* B4 zinc oxide, Cu substitutional on Zn neighboring a vacant Zn site, charge +1, spin 2, about C1 symmetry, nucleus: Cu with 4 O at 1.82 to 1.94 Å, part of the defect and with the most spin: PBEsol on HSE06 geometries (remark: not checked against measurements; the ground state is unsure; sensitive to the k-mesh; rough, as it's sensitive to the k-mesh) C_Q(⁶³Cu) -27.6 MHz